Simulation summary

[optB88-vdW//r2SCAN+rVV10] bare ruthenium(0001), reaction [C3H4F3S]* + HfCl4 → Cl* + [C3H4F3S]HfCl3 at a full inhibitor layer of CF3C2H4SH (bound by CF3C2H4SH → C3H4SF3* + ½ H2; 5.7 per nm²), less one molecule per cell,, slab cell with a surface area of 1.57 nm² (remark: not checked against measurements; from a constrained structure, not a true saddle; the products lie above the transition state; the reference layer relaxed to a lower form; the top may be a constrained point on the way into the layer): transition-state energy relative to the separated reactants = 0.14 eV
[transition-state theory on rev-vdW-DF2//r2SCAN+rVV10] bare W(110), reaction Hf(MeCp)2Me(OMe) → Hf(MeCp)2(OMe)* + Me* (Hf(MeCp)2Me(OMe) = methoxo(methyl)bis(methylcyclopentadienyl)hafnium) at a full inhibitor layer of aniline (bound by aniline → C6H6N* + ½ H2; 2.7 per nm²), less one molecule per cell,, 1.48 nm² cell, gas at 10 Pa (remark: not checked against measurements; a lower path may exist; a product has no bond to the surface, and might desorb; an unconfirmed saddle; the product can fall back, so it assumes a further step that takes 1 s; with estimated vibrations): log10(r_net / s⁻¹) per site at 150 °C, competing reactions neglected = -9.1, log10(r_net / s⁻¹) per site at 250 °C, competing reactions neglected = -10.7, log10(r_net / s⁻¹) per site at 350 °C, competing reactions neglected = -11.7
[rev-vdW-DF2//r2SCAN+rVV10] bare copper(111), reaction Ir(MeCp)(chd) → C12H14Ir* + H* (by C-H scission; Ir(MeCp)(chd) = (1,3-cyclohexadiene)(methylcyclopentadienyl)iridium) at a full inhibitor layer of aniline (bound by aniline → C6H6N* + ½ H2; 5.4 per nm²), slab cell with a surface area of 1.48 nm² (remark: not checked against measurements; a surface atom is drawn up, over an unknown barrier; from a constrained structure, not a true saddle): transition-state energy relative to the separated reactants = 2.46 eV, activation barrier relative to the adsorbed state = 2.91 eV, ΔE_TS, inhibited minus uninhibited surface, each at its best site = 1.98 eV
[transition-state theory on optB88-vdW//r2SCAN+rVV10] SiOCH, modeled as methylated amorphous SiO2 with 2.8 Si-CH3 and 1.4 OH per nm², bis(acetylacetonato)dicarbonylruthenium adsorbed on a full inhibitor layer of acetic acid (bound by AcOH + OH* → C2H3O2* + H2O; 0.7 per nm²), slab cell with a surface area of 1.45 nm² (remark: not checked against measurements; crowded by its periodic images; one patch of a glass that a learned potential made; the slab may have a lower form; with estimated vibrations): k_B T² d ln k_des/dT for molecular desorption at 250 °C = 1.17 eV, log10 of the rate coefficient for molecular desorption in s⁻¹ at 150 °C = 4.7, log10 of the rate coefficient for molecular desorption in s⁻¹ at 250 °C = 7.4, log10 of the rate coefficient for molecular desorption in s⁻¹ at 350 °C = 9.2
[rev-vdW-DF2//r2SCAN+rVV10] bare TiN(100), reaction Ru(cymene)(chd) → Ru(chd)* + cymene* (Ru(cymene)(chd) = (1,3-cyclohexadiene)(p-cymene)ruthenium) at a full inhibitor layer of aniline (bound by aniline → C6H6N* + ½ H2; 4.5 per nm²), less one molecule per cell,, 1.78 nm² cell (remark: not checked against measurements; from a constrained structure, not a true saddle; its electronic state is in doubt; the inhibitors move aside, over an unknown barrier): activation barrier relative to the adsorbed state = 5.60 eV
[HSE06-D3(BJ)//r2SCAN+rVV10] amorphous HfO2 surface with an OH density of 6.7 nm⁻², trichloro(cyclopentadienyl)hafnium adsorbed on a full inhibitor layer of aniline (bound by aniline + OH* → C6H6N* + H2O; 4.2 per nm²), less one molecule per cell,, slab cell with a surface area of 1.19 nm² (remark: not checked against measurements; one patch of a glass that a learned potential made): energy change on adsorption of the intact molecule (negative if bound) = -0.93 eV
[transition-state theory on optB88-vdW//r2SCAN+rVV10] amorphous Si3N4 with surface densities of 4.3 NH2 and 4.3 NH per nm², reaction [C2H4S2]H* + Ru(EtCp)2 → [C2H4S2]Ru(EtCp)* + EtCpH (Ru(EtCp)2 = bis(ethylcyclopentadienyl)ruthenium) at a full inhibitor layer of 1,2-ethanedithiol (bound by ethanedithiol + NH2* → C2H5S2* + NH3; 3.4 per nm²), 1.16 nm² slab cell, gas phase at 10 Pa (remark: not checked against measurements; crowded by its periodic images; its edge-sharing tetrahedra may be unusually reactive; one patch of a glass that a learned potential made; the reference layer relaxed to a lower form; the slab has a lower form; with estimated vibrations): Arrhenius activation energy for reaction from the adsorbed state (250 °C) = 1.47 eV, log10 k_fwd (k_fwd in s⁻¹, adsorbed reactant) at 250 °C = -0.5
[r2SCAN+rVV10] amorphous Al2O3 surface with an OH density of 7.2 nm⁻², reaction O-H* + GaCl3 → O-GaCl2* + HCl at a full inhibitor layer of aniline (bound by aniline + OH* → C6H6N* + H2O; 4.5 per nm²), slab cell with a surface area of 1.11 nm² (remark: one patch of a glass that a learned potential made; the slab has a lower form): r‡(H–Cl) for the reacting atoms = 1.69 angstrom, shorter of the two reacting Ga-O distances at the TS = 2.14 angstrom, reacting Ga-O distance at the transition state (longer of two) = 3.14 angstrom, r‡(O–H) for the reacting atoms = 1.10 angstrom, r‡(Ga–Cl) for the reacting atoms = 2.57 angstrom